* Ga₇InS₄Te₄ [P3m1], As_Te (site 2 of 4), site fraction 1/12: HSE06+D3(BJ) substitution energy 1.04 eV
* (101)-oriented As₃Ba₂La₄N₂ surface [I4/mmm], 14.3 Å slab: HISS (remark: doubtful: it includes the strain energy of another functional's geometry) E_surf 0.69 J m-2
* Cs₂SbTl [Imm2]: HLE16 direction-averaged hole mass m_h (harmonic mean) 0.990 m0
* In5GaN6 [R3], C substituting for N (site 4 of 4), 1 in 12: PBEsol+D3(BJ) computed HOMO-LUMO energy gap ΔE_HL 0.000 eV
* Ca8Mg5Zn [Cmmm]: DFT-r2SCAN enthalpy of formation -0.05 eV per atom
* (100)-oriented FeGaPt₃ surface [C2/c], 4.4 Å slab: r2SCAN+rVV10 E_vac − E_F 5.05 eV
* AlCoNbNi [F-43m]: DFT-PBEsol single-crystal elastic constant C12 189.5 GPa, single-crystal elastic constant C44 85.69 GPa, largest local spin magnetic moment μ_spin 0.516 μB, Hill-averaged Poisson ratio 0.389, longitudinal acoustic velocity (polycrystalline average) 5.916 km/s, polycrystalline shear wave velocity 2.520 km/s
* (101)-oriented magnesium monosulfide surface [P4₂/mnm], 10.5 Å slab: DFT (LDA) E_surf 0.78 J m-2
* PdRhSe₃ [R-3], Nb_Rh, site fraction 1/6: r2SCAN+SOC average DOS within approximately ±0.4 eV of the Fermi level 0.539 states/eV per atom
* (001)-oriented GeSi₅ surface [P2/c], d_slab = 4.1 Å, hydrogen termination: HSE06+BSE binding energy E_b of the lowest-energy direct exciton 0.909 eV, lowest bright exciton energy 2.885 eV
* (010)-oriented CLa₆O₅ surface [C2/m], 16.4 Å slab: DFT-PBEsol average DOS within approximately ±0.2 eV of the Fermi level 0.483 states/eV per atom
* Pt5Al [P4/mmm]: MEAM (force field) volume 14.8 Å3/atom
* Sc2AgGa [P4/mmm], (110) surface, 4.7 Å film: DFT-HSE06 computed E_g 0.00 eV
* Au₅In₃ [Cmcm]: DFT-PBEsol lattice parameter a 8.571 Å, b-axis length 7.287 Å, unit cell dimension c 10.07 Å
* (001)-oriented MnSc₂Si₂Ti surface [P-4m2], 7.0 Å slab: PBEsol+DMFT largest screened d-shell local moment in the paramagnetic phase 1.198 μB, largest instantaneous d-shell magnetic moment 2.283 μB, quasiparticle mass renormalization 2.232
* Hf₄In₂N₇Sc [C2/m], Al_In, site fraction 1/4: DFT-HSE06 substitution energy -2.63 eV
* Ba₂IrO₆ [P6₃mc], V_Ir[0], relative to the pure elements, supercell of 54 atoms: DFT-HSE06 (remark: doubtful: it includes the strain energy of another functional's geometry) defect formation enthalpy ΔH_f 8.98 eV
* AsNi₅Se₂ [Fmmm]: GAM average DOS within approximately ±0.4 eV of the Fermi level 0.737 states/eV per atom
* Ni₃PdPt [C2/m], Co_Pd, site fraction 1/6: DFT-PBEsol average DOS within approximately ±0.4 eV of the Fermi level 1.453 states/eV per atom, spin polarisation near the Fermi level -54.76 %, total magnetization of the cell 17.95 μB, largest local spin magnetic moment μ_spin 1.983 μB
* (110)-oriented HfLaRh₂ surface [P4/mmm], 4.6 Å slab: DFT-HSE06 E_vac − E_F 3.20 eV
* ClCs₂I₅Nb [I4mm], V_I[0] (site 2 of 2), supercell of 36 atoms: DFT (LDA) average DOS within approximately ±0.4 eV of the Fermi level 0.809 states/eV per atom
* (001)-oriented FeNi₃P₂ surface [C2/c], 10.3 Å slab: DFT-PBEsol average DOS within approximately ±0.2 eV of the Fermi level 0.611 states/eV per atom, spin polarisation near the Fermi level -5.19 %, largest local spin magnetic moment μ_spin 1.722 μB
* GeIrNi₇Si₇ [Pm]: DFT-PBEsol average DOS within approximately ±0.4 eV of the Fermi level 0.275 states/eV per atom
* Ca₃ClN₇Ta₃W [R3m], long dopant–dopant distance: DFT-r2SCAN average DOS within approximately ±0.4 eV of the Fermi level 0.260 states/eV per atom